First-principles data

## wurtzite GaN in P6_3mc, No. 186, fluorine interstitial adjacent to the hydrogen interstitial, spin state with total moment 0 μB for defect charge +2 and 1 μB for defect charge +1
DD-r2SCAN results
remark: the same atoms are lower as another defect; it has rearranged away from the named sites; from an extrapolated curve; such values missed their lab check
lattice relaxation energy in charge state +2, starting from the relaxed structure of charge state +1: 2.66 eV
lattice relaxation energy in charge state +1, starting from the relaxed structure of charge state +2: 4.39 eV

## alpha-quartz SiO2, boron interstitial, total magnetization (μB): 1 for q = +2, 0 for q = +1, metastable minimum for q = +1
DD-r2SCAN results
remark: one charge is never the lowest (negative U); such values missed their lab check
lattice relaxation energy in charge state +2, starting from the relaxed structure of charge state +1: 3.39 eV
lattice relaxation energy in charge state +1, starting from the relaxed structure of charge state +2: 2.49 eV

## α-Al2O3 in R-3c, interstitial Fe, net spin 2 μB at charge +2 and 3 μB at charge +1, in a metastable form at charge +2
DD-r2SCAN results
remark: a lower electronic state was found; such values missed their lab check
lattice relaxation energy in charge state +2, starting from the relaxed structure of charge state +1: 1.48 eV
Huang–Rhys factor in charge state +2, starting from the geometry of charge state +1: 18
ħΩ (charge +2, +2/+1 configuration coordinate): 78 meV
lattice relaxation energy in charge state +1, starting from the relaxed structure of charge state +2: 1.51 eV
Huang–Rhys factor in charge state +1, starting from the geometry of charge state +2: 18
ħΩ (charge +1, +2/+1 configuration coordinate): 78 meV

## monoclinic HfO2, substitutional tin on the hafnium site adjacent to substitutional tantalum on the hafnium site, spin state with total moment 1 μB for defect charge 0 and 0 μB for defect charge -1
DD-r2SCAN results
remark: one charge is never the lowest (negative U); such values missed their lab check
lattice relaxation energy in charge state 0, starting from the relaxed structure of charge state -1: 1.19 eV
Huang–Rhys factor in charge state 0, starting from the geometry of charge state -1: 25
ħΩ (charge 0, 0/-1 configuration coordinate): 41 meV
lattice relaxation energy in charge state -1, starting from the relaxed structure of charge state 0: 1.08 eV
Huang–Rhys factor in charge state -1, starting from the geometry of charge state 0: 22
ħΩ (charge -1, 0/-1 configuration coordinate): 43 meV

## beta-Si3N4, substitutional germanium on the silicon site adjacent to the hydrogen interstitial, spin state with total moment 1 μB for defect charge 0 and 0 μB for defect charge -1
HISS results
remark: it has rearranged away from the named sites; one charge is never the lowest (negative U); such values missed their lab check
lattice relaxation energy in charge state 0, starting from the relaxed structure of charge state -1: 1.14 eV
Huang–Rhys factor in charge state 0, starting from the geometry of charge state -1: 29
ħΩ (charge 0, 0/-1 configuration coordinate): 35 meV
lattice relaxation energy in charge state -1, starting from the relaxed structure of charge state 0: 1.28 eV
Huang–Rhys factor in charge state -1, starting from the geometry of charge state 0: 32
ħΩ (charge -1, 0/-1 configuration coordinate): 35 meV

## cubic GaAs, tantalum interstitial, spin state with total moment 2 μB for defect charge +1 and 1 μB for defect charge 0
r²SCAN results
remark: one charge would lose its carrier to a band; such values missed their lab check
lattice relaxation energy in charge state +1, starting from the relaxed structure of charge state 0: 0.19 eV
Huang–Rhys factor in charge state +1, starting from the geometry of charge state 0: 16
ħΩ (charge +1, +1/0 configuration coordinate): 11 meV
lattice relaxation energy in charge state 0, starting from the relaxed structure of charge state +1: 0.18 eV
Huang–Rhys factor in charge state 0, starting from the geometry of charge state +1: 14
ħΩ (charge 0, +1/0 configuration coordinate): 12 meV